Boltzmann equation in the hybrid HSE06 predicts that Y₅Bi₂O₆F₉ (No. 39) has a share of the lattice thermal conductivity that is tunnelling between modes in HSE06 at 300 K of 56 %, a mean width of the phonons, as a share of their frequency, in HSE06 at 300 K of 7.0 % and a mean lattice thermal conductivity at 300 K by the Boltzmann equation in HSE06 of 1.30 W/(m K).